Simulation summary

crystal; space group; system; theory; remark; result
Pt7In; Fm-3m, no. 225; lead-on-indium substitution, 1-in-4 replacement; HSE12; -; near-Fermi-level density of states (DOS, window half-width ≈ 0.4 eV) 0.719 states/eV per atom
Fe8Al7Pt; Fd-3m, no. 227; well-separated dopants; DFT-HSE06; -; "near-Fermi-level density of states (DOS, window half-width ≈ 0.4 eV) 0.259 states/eV per atom; spin polarisation in the vicinity of the Fermi level -12.49 %; net spin magnetic moment per cell 36.03 Bohr magnetons; maximum atom-resolved spin moment 2.538 Bohr magnetons"
Ti4ZnGeC2; P-6m2; B substituting for C, 1 in 8; r2SCAN+SOC; -; near-Fermi-level density of states (DOS, window half-width ≈ 0.4 eV) 0.481 states/eV per atom
La2Ir2O7; Fd-3m; -; DFT-r2SCAN; -; near-Fermi-level density of states (DOS, window half-width ≈ 0.4 eV) 0.400 states/eV per atom
Ta2Pt2Se5Te3; P3m1; Br substituting for Se (site 5 of 5), 1 in 20; rev-vdW-DF2; -; near-Fermi-level density of states (DOS, window half-width ≈ 0.4 eV) 0.426 states/eV per atom
Sc5Sn2Sb; I4/mcm, no. 140; neutral antimony on the scandium site (14-fold site), supercell size: 32 atoms; DFT-PBEsol; doubtful: the average over energy may be far from the value at the Fermi level itself, and can even change the other way; near-Fermi-level density of states (DOS, window half-width ≈ 0.4 eV) 1.021 states/eV per atom
La2Ag4ZnGa3; P-4m2; neutral Zn-on-Ag antisite (site 2 of 3), 30-atom cell; DFT-HSE06; -; near-Fermi-level density of states (DOS, window half-width ≈ 0.4 eV) 0.510 states/eV per atom
Y4Ru3Rh; P4/mmm; Ag substituting for Ru (site 2 of 3), 1 in 12; SCAN+rVV10; -; near-Fermi-level density of states (DOS, window half-width ≈ 0.4 eV) 0.568 states/eV per atom
Co5NiCu4; P3m1, no. 156; -; r2SCAN-L; -; "near-Fermi-level density of states (DOS, window half-width ≈ 0.4 eV) 0.808 states/eV per atom; spin polarisation in the vicinity of the Fermi level -60.92 %; maximum atom-resolved spin moment 1.714 Bohr magnetons"
Y2VIr3; R-3m; -; mBEEF; -; near-Fermi-level density of states (DOS, window half-width ≈ 0.4 eV) 0.566 states/eV per atom
Sn3Si5; P3m1, no. 156; aluminum-on-silicon substitution (site 4 of 5), 5% Al doping; DFT-PBEsol; -; near-Fermi-level density of states (DOS, window half-width ≈ 0.4 eV) 0.163 states/eV per atom
Cu; Fm-3m, no. 225; -; DFT (LDA); -; near-Fermi-level density of states (DOS, window half-width ≈ 0.4 eV) 0.295 states/eV per atom
pyrite-type IrO2; -; bromine-on-oxygen substitution, 1-in-16 replacement; DFT (LDA); -; near-Fermi-level density of states (DOS, window half-width ≈ 0.4 eV) 0.629 states/eV per atom
Ca2Au3Zn4Sn; C222; -; r2SCAN+rVV10; -; near-Fermi-level density of states (DOS, window half-width ≈ 0.4 eV) 0.381 states/eV per atom
Hf5ZrP2As2; Amm2, no. 38; -; MS0; -; near-Fermi-level density of states (DOS, window half-width ≈ 0.4 eV) 0.533 states/eV per atom
La2PtZn3Ga4; P-4m2, no. 115; -; DFT-r2SCAN; -; near-Fermi-level density of states (DOS, window half-width ≈ 0.4 eV) 0.425 states/eV per atom